Simulation summary

formula, space group, method, G [GPa], tensile modulus [GPa]
CaNd3Te4, "Cmmm, #65", r²SCAN, 26, 69
Tl4SnTe2Se, I4/mcm, r²SCAN+rVV10, 15, 39
Ni5Be4Si2, "P-3m1, #164", r²SCAN, 83, 218
CoPd2Be15, P3m1, r²SCAN, 144, 330
LiTaSe2, "R3m, #160", r²SCAN+rVV10, 54, 131
Nb2MoSe, "P4/nmm, #129", PBEsol, 54, 136
Y2Sc3Se5, "R-3m, #166", r²SCAN, 40, 104
Sb2Te, P-3m1, r²SCAN+rVV10, 14, 40
Y4Ni3ZrO14, "R-3m, #166", r²SCAN+U, 112, 283
Nd2MgTiO6, P21/c, r²SCAN+rVV10, 94, 239
GaAlCl4, "Pnna, #52", r²SCAN, 5, 12
HfN2, Pa-3, r²SCAN, 116, 302
HoCuO3, "Pbcm, #57", r²SCAN+U, 71, 183
La4MgRu, "F-43m, #216", r²SCAN, 16, 42
Ga2Al3SI9, "P1, #1", r²SCAN, 3, 8
Si3As4O12, "P1, #1", r²SCAN+rVV10, 23.7, 56.7
In2MoN4, Fd-3m, r²SCAN+rVV10, 90, 235
Sc2Ni6Ga, "C2/m, #12", r²SCAN, 50, 136
NaSnCl3, R3c, r²SCAN+rVV10, 4, 11
Li4RhN2, P63/mmc, r²SCAN, 52, 126
K4NaGaV4O14, "P-4, #81", r²SCAN+U, 12, 32
NaSbTe2, "R-3m, #166", r²SCAN+rVV10, 20, 51
AlTi3N2 MAX phase, -, r²SCAN, 137, 332
2H-WSeS, P63mc, r²SCAN+rVV10, 41, 99